DFT results

crystal & space group & system & method & remark & result \\
\hline
zircon-type HfSiO$_{4}$ & - & P$_{\mathrm{Si}}$–Ti$_{\mathrm{Hf}}$, charge 0, spin 1/2, about C2v symmetry, nucleus: O with 1 Si at 1.62 Å, 1 Hf at 2.10 Å and 1 Ti at 2.14 Å, 2.14 Å from the atom with the most spin, mean of 2 alike & HSE & - & a$_{iso}$(¹⁷O) 1.95 MHz; ¹⁷O anisotropic hfi parameter (A∥ − a)/2 -1.63 MHz; Voronoi spin population of the atom 0.009 electrons \\
indium gallium oxide (amorphous, 2 In per 1 Ga) & - & O atom (bonded to 2 In and 2 Ga; to 1 In and 2 Ga without the defect; 3.17 Å from the defect) at an O vacancy holding two H (charge +2; as one H on metal and a hydroxyl; the missing O was bonded to 2 In and 2 Ga; nearest metals Ga at 1.8 Å, Ga at 1.9 Å, In at 2.7 Å, In at 3.2 Å and Ga at 3.5 Å) & HSE06 on r2SCAN geometries & such values missed their lab check; a learned potential made the glass; includes a lasting rearrangement of the glass & ¹⁷O quadrupole coupling constant (C_Q) 3.79 MHz \\
an intermediate of the gas-phase ligand exchange TaH(CH3)2Cl2 + AlH3 → TaH2(CH3)Cl2 + AlH2(CH3) & - & singlet, with both the old and the new bonds & r2SCAN-D4//ωB97X-D3(BJ) & not checked against measurements & enthalpy relative to the separated reactants at 298 K -92.8 kJ mol⁻¹ \\
unbroken Zn-O bond near the interface between amorphous Al$_{2}$O$_{3}$ and ZnO(11$\bar{2}$0) & - & 0.1 Å into the ZnO from interface 1, total charge 0, reaction: Zn-O + H2 → Zn-H + H-O & r²SCAN & one path at one site in one model; the reactants have a lower arrangement; not checked against measurements & E$_{IS}$ relative to neutral site + H$_{2}$(g) 2.29 eV \\
zinc-blende BP & F-43m & interstitial Ag, with the pure elements as reservoirs & HSE & a lower state may be missing; not checked against measurements & defect formation energy E^f for a mid-gap Fermi level 7.99 eV; stable charge state q at midgap E$_{F}$ 1 e; formation energy in the +1 charge state with the Fermi level at the valence band maximum 7.01 eV \\
Pt & Fm$\bar{3}$m & under (110)[1$\bar{1}$0] shear, all other stress components relaxed & r²SCAN & a lower, probably false magnetic state was set aside; sensitive to the electronic smearing; past the first instability in r2SCAN & Cauchy shear stress at 21% shear strain 4.04 GPa; Cauchy shear stress at 22.8% shear strain 4.01 GPa; Cauchy shear stress at 24.5% shear strain 3.79 GPa \\
clean β-Si$_{3}$N$_{4}$(10$\bar{1}$0) surface & - & O atom (bonded to C, and to Si of the surface) of intact adsorbed acetic acid, surface coverage 0.76 nm⁻² & PBEsol ΔSCF on r2SCAN+rVV10 geometries & not checked against measurements; at best metastable, as a reacted form is lower; a bond of the surface opens & E$_{B}$(O 1s) − E$_{B}$(O 1s, O bonded to C in AcOH gas) -1.25 eV \\
indium zinc oxide (amorphous, 5 In per 1 Zn) & - & O atom (bonded to 4 In at 2.16 to 2.45 Å), defect-free, melt-quenched sample 3 & r2SCAN with semicore states & such values missed their lab check; a learned potential made the glass & ¹⁷O quadrupole coupling constant (C_Q) 3.35 MHz \\